Calculated properties

| crystal | symmetry | functional | volume [Å³ per atom] |
|---|---|---|---|
| LiBi₂RuO₆ | #14 | r2SCAN | 12.2 |
| Y₃Co₂In₃ | #38 | r2SCAN | 22.5 |